First-principles data

Mo(110), with half a layer of O in threefold hollows (2×1), surface Mo atom (bonded to 2 O and 10 Mo; 1.1 Å below the surface's top heavy atom; one of 8 alike) by r2SCAN ΔSCF on r2SCAN+rVV10 geometries => core-level Mo 3d5/2 binding energy (from the Fermi level, calibrated to one measured line) 228.29 eV, core-level Mo 3d5/2 binding-energy shift (relative to the substrate's own line) 0.39 eV, initial-state part of the Mo 3d5/2 shift (relative to the substrate's own line) 0.44 eV, final-state (screening) part of the Mo 3d5/2 shift (relative to the substrate's own line) -0.05 eV